First-principles data

## ScAl2Ga2N5 in R3m
DD-r2SCANH results
calculated smallest valence-to-conduction band gap at the same k-point: 4.330 eV

## Ga6PAs5 in C222, in the unit cell of Al6PAs5
r2SCAN results
calculated smallest valence-to-conduction band gap at the same k-point: 1.114 eV

## BaAg2TiF8 in P2/m, biaxially strained by -0.75% in the (100) plane
r2SCAN+rVV10 results
calculated smallest valence-to-conduction band gap at the same k-point: 2.133 eV

## CdSe in R3m
HSE06 results
calculated smallest valence-to-conduction band gap at the same k-point: 1.527 eV
lab value: CdSe (P63mc): band gap = 1.8 eV (0 K)